According to GAM, PbCdSe2 (P4/nmm) has a CBM effective mass of 0.29 m_e.
At the r2SCAN meta-GGA level, CsLiZnTe2 (P3m1) shows a CBM effective mass of 0.17 m_e.
According to DFT (PBEsol), In2AlP2As (P3m1) has a CBM effective mass of 0.07 m_e.
At the r2SCAN+D4 level, Ca4N2ClI (R-3m) shows a CBM effective mass of 0.57 m_e.